[spline MEAM (force field)] BC8 silicon, shear strain of +3.6% between the [001] and [110] directions: total energy per atom referenced to zero strain = 6.472 meV atom⁻¹, shear stress τ = 3.223 GPa